Simulation summary

At the scalar-relativistic r²SCAN level, the isolated neutral Cr–Ir diatomic system (lowest state found, E_int/Vnn, with Vnn the nuclear repulsion energy) (remark: not checked against measurements) shows a screening function (0.7 Å apart) of 0.0184, a screening function (0.8 Å apart) of 0.0119 and a screening function (0.9 Å apart) of 0.00775. At the scalar-relativistic r²SCAN level, the isolated neutral B–Re diatomic system (lowest state found, E_int/Vnn, with Vnn the nuclear repulsion energy) (remark: not checked against measurements; lacks spin-orbit coupling, which matters here) shows a screening function (1.3 Å apart) of 0.00122, a screening function (1.4 Å apart) of 0.000257, a screening function (1.5 Å apart) of -0.000415 and a screening function (1.6 Å apart) of -0.000861. At the scalar-relativistic r²SCAN level, the isolated neutral Be–Si diatomic system (lowest state found, E_int/Vnn, with Vnn the nuclear repulsion energy) (remark: not checked against measurements) shows a screening function (0.25 Å apart) of 0.289, a screening function (0.3 Å apart) of 0.245, a screening function (0.35 Å apart) of 0.206, a screening function (0.4 Å apart) of 0.172, a screening function (0.45 Å apart) of 0.142 and a screening function (0.5 Å apart) of 0.118. According to scalar-relativistic r²SCAN, an isolated pair of neutral Se and Br atoms (lowest electronic state found, the interaction energy over the bare nuclei's repulsion) (remark: not checked against measurements) has a screening function (1.3 Å apart) of 0.00304, a screening function (1.4 Å apart) of 0.00205, a screening function (1.5 Å apart) of 0.00131, a screening function (1.6 Å apart) of 0.000773, a screening function (1.8 Å apart) of 0.000112 and a screening function (2 Å apart) of -0.000205.